Simulation summary

V_Ru–V_Ru divacancy in Ru (ruthenium metal) [P63/mmc, No. 194] was studied in DFT-r2SCAN (remark: this method missed its lab check on diffusion in compounds, but not in pure metals), where its formation energy equals 5.46 eV.